GaP (#216), P-site O in the core of the 30° P-core Shockley partial, Burgers vector 1/6⟨112⟩, line along ⟨110⟩, glide plane (111), core structure: glide set, with its core atoms paired along the line, one defect per 15.4 Å of line; DFT-r2SCAN; O nearest-neighbour distance at the dislocation core (q = -1): 1.95 Å; q_Löwdin(O) at the dislocation core, defect charge q = -1: -0.68 e; lowest-energy site to core center distance (q = -1): 0.9 Å; excess Voronoi volume, in the undecorated dislocation core, of the lowest-energy site for defect charge -1: 0.5 %